Computed values

InAlN2 (indium aluminum nitride) (Cm), neutral vacant indium site (Va_{In}) (site 1 of 3), supercell of 36 atoms / GGA-PBEsol / theoretical width of the largest electronic gap close to EF 0.714 eV / theoretical HOMO-LUMO gap 0.099 eV; vs experiment: Al0.5In0.5N (alloy, wurtzite, P63mc): optical gap 2.56 eV (film, sputtered on sapphire, degenerate n-type 10^20-10^21 cm-3, Burstein-Moss shifted)
intermetallic CuAu3 (Pm-3m), (111) surface plane, film 4.6 angstroms in thickness / GGA-PBE (remark: doubtful) / electronic density of states near the Fermi level (within about 0.2 eV) 0.234 states/eV per atom